Computed values

Na3NbO8 (I-42m) by GGA-PBEsol (remark: doubtful: two programs disagree under PBEsol) -> linear birefringence (e-ray index minus o-ray index) 0.036